First-principles data

Si3N4(0001) (β phase, NH2: 6.0 nm⁻², NH: 6.0 nm⁻²), F atom (in ClF, which has no bond to the surface; bonded to Cl; accepting an H bond from N) of reacted ClF3 (split into ClF2 (with no bond to the surface) and F (on N)), coverage 0.67 per nm²
functional: r2SCAN+rVV10
remark: other products may be lower
length of the F–Cl bond: 1.76 Å
H···A distance as acceptor A in N–H···A: 2.07 Å
height h above the top non-H atom of the adsorbate-free slab: 2.4 Å